Calculated properties

Task: estimate the DFT-r2SCAN result for ordered Ta₀.₂₅Nb₀.₇₅B in #8.
Answer: average DOS within approximately ±0.4 eV of the Fermi level 0.227 states/eV per atom

Task: estimate the DFT-PBEsol result for RbAgTe in P63/mmc.
Answer: lowest optical phonon frequency at Γ (imaginary shown as negative) 35.47 cm⁻¹

Q: What does DFT-PBEsol give for ordered IrSi₀.₅Ge₁.₅ in #6?
A: The E_f is -0.31 eV/atom.

Task: estimate the DFT (LDA) result for β-V₂O₅ (+1.2% (001) biaxial strain).
Answer: energy relative to the unstrained structure 2.881 meV/atom and direction-averaged in-plane stress σ_ip (positive for tension) 3.515 GPa